Computed values

## oxygen vacancy near the a-ZrO$_2$/a-Al$_2$O$_3$ interface, at a depth of 4.1 Å in amorphous ZrO$_2$ from interface 2, 3-fold coordinated by Zr
HSE06 results
remark: one site in one model; a metastable level; the glass itself may hold the carrier; not converged with the cell's size; this method missed its lab check
vertical defect level above the valence band edge of amorphous ZrO$_2$, charge state +1 to 0: 5.04 eV
E$_{rel}$ (q: +1 → 0, after the vertical transition): 0.75 eV
vertical defect level above the valence band edge of amorphous ZrO$_2$, charge state 0 to +1: 3.45 eV
E$_{rel}$ (q: 0 → +1, after the vertical transition): 0.84 eV
configuration coordinate displacement ΔQ for the +1/0 transition: 2.8 amu^½ Å